Computed values

[r2SCAN+rVV10] Ga-doped monoclinic Hf0.5Zr0.5O2 (P21/c) with Ga on 6.25% of cation sites and charge-compensating vacancies on 1.56% of O sites, -3% biaxial strain relative to the polar phase's (001) plane, lowest-energy orientation for this phase, one Hf15Zr15Ga2O63 SQS cell: ECN of Ga = 5.3, mean interatomic distance from Ga to its bonded neighbors = 1.973 Å, ECN of Hf = 6.5, mean interatomic distance from Hf to its bonded neighbors = 2.100 Å, ECN of Zr = 6.4, mean interatomic distance from Zr to its bonded neighbors = 2.106 Å
[r2SCAN+rVV10] Y-doped layered hexagonal Ga0.75Sc0.25N (12.5% of cation sites, layers held flat), zero stress, one Ga30Sc12Y6N48 special quasirandom structure (SQS): ECN of Ga = 3.8, mean interatomic distance from Ga to its bonded neighbors = 1.996 Å, ECN of Y = 4.8, mean interatomic distance from Y to its bonded neighbors = 2.249 Å, ECN of Sc = 4.6, mean interatomic distance from Sc to its bonded neighbors = 2.135 Å
[r2SCAN+rVV10] tetragonal P42/nmc ZrO2 with Ga substituting 6.25% of the cation sites and charge-compensating vacancies on 1.56% of the O sites, -2% biaxial strain relative to the polar phase's (111) plane, lowest-energy orientation for this phase, one Zr30Ga2O63 SQS cell: ECN of Ga = 4.0, mean interatomic distance from Ga to its bonded neighbors = 1.880 Å, ECN of Zr = 6.5, mean interatomic distance from Zr to its bonded neighbors = 2.143 Å, ECN of O = 3.2, mean interatomic distance from O to its bonded neighbors = 2.126 Å
[r2SCAN+rVV10] B-doped layered hexagonal GaN (12.5% of cation sites, layers held flat), zero stress, one Ga42B6N48 special quasirandom structure (SQS): ECN of Ga = 3.4, mean interatomic distance from Ga to its bonded neighbors = 1.904 Å, ECN of B = 2.9, mean interatomic distance from B to its bonded neighbors = 1.510 Å, ECN of N = 2.7, mean interatomic distance from N to its bonded neighbors = 1.776 Å